According to r2SCAN, antifluorite Li2Se (Fm-3m) has a bulk elastic modulus of 35 GPa.
According to r2SCAN, rhombohedral CrRh₄ (R3̄m, #166) has a bulk elastic modulus of 243 GPa.
According to r2SCAN, monoclinic LaMoN₃ (Cm, #8) has a bulk elastic modulus of 99 GPa.
According to r2SCAN, tetragonal C₄CaMn₄ (I4/m, #87) has a bulk elastic modulus of 147 GPa.
At the r2SCAN level, Mn5Fe2S8 (Aea2) shows a bulk elastic modulus of 43 GPa.
At the r2SCAN+rVV10 level, monoclinic AlCdSbSe (Cc, #9) shows a bulk elastic modulus of 53 GPa.
According to r2SCAN, CrS (F-43m) has a bulk elastic modulus of 74 GPa.
According to r2SCAN, cubic Fe₆GaGe (Fm3̄m, #225) has a bulk elastic modulus of 155 GPa.